Task: estimate the r²SCAN result for V_O–2F complex near the interface of m-HfO2(001) on a-SiO2 (0.6 Å into the a-SiO2 from interface 1) (remark: one site in one model; the same calculation in HSE06 missed its lab check).
Answer: CTL (0/-2) relative to the m-HfO2 VBM 4.53 eV